Task: estimate the r2SCAN+SOC result for Pd2CuIn(100) [I4/mmm, No. 139] (10.1 Å thick film).
Answer: calculated energy band gap 0.00 eV

Task: estimate the HSEsol result for MgAg2SiS4(100) [I-42m, No. 121] (5.5 Å thick film).
Answer: calculated energy band gap 3.41 eV

Task: estimate the r2SCAN result for neutral Cd on the Zn site in BeCdZnTe3 [P3m1, No. 156] (vs. pure elements, 24 atoms/cell).
Answer: ΔE_f 0.17 eV

Q: What does PBEsol give for Hf5ZrRu6 [Cmmm, No. 65]?
A: The enthalpy of formation is -0.74 eV/atom.

Task: estimate the PET-OMAD-S (machine-learned potential) result for Zr2IrP [P21/m] (remark: without LO-TO splitting).
Answer: highest phonon wavenumber at q = 0 (without LO–TO splitting) 311 1/cm

Task: estimate the LDA result for Cd at the Sc position in Y2ScRh3 [P4/mmm, No. 123] (substitution level 1/4).
Answer: near-Fermi-level density of states (DOS, window half-width ≈ 0.4 eV) 0.447 states/eV per atom

Task: estimate the r2SCAN result for neutral interstitial C in Hf4Al3 [Cmmm, No. 65] (28-atom supercell).
Answer: largest displacement of a host atom 0.334 Å

Q: What does PBEsol give for Co3PdNi3(100) [I4mm, No. 107] (3.8 Å thick film)?
A: The E_vac − E_F is 4.55 eV.

Q: What does r2SCAN+SOC give for the (311) surface of L12 TiIr3 [Pm-3m] (5.8 Å film)?
A: The E_vac − E_F is 4.56 eV.

Task: estimate the r2SCAN result for Al at the Zn position (8-fold site) in Sc5CoZn4 [P4/mmm, No. 123] (substitution level 1/16).
Answer: ΔE_sub -0.16 eV

Q: What does PBEsol give for neutral interstitial H in Mn2RuC6N6 [P-31m, No. 162] (30-atom supercell)?
A: The total magnetic moment per cell is 1 μB and the maximum site-projected spin moment is 4.204 μB.

Task: estimate the MACE-MPA-0 (machine-learned potential) result for Hf2ZrIn3 [Cmmm, No. 65].
Answer: frequency of the lowest Γ-point optical mode (negative values denote imaginary frequencies) 92.74 1/cm